| formula | space group | theory | remark | maximum long-time d-shell magnetic moment in the paramagnetic phase [Bohr magnetons] |
|---|---|---|---|---|
| Cu2LuO4 | I4_1/a, #88 | PBEsol+DMFT | doubtful: the cells may differ in a second way, such as a distortion that only some of them made, so their differences needn't come from the stated change | 0.321 |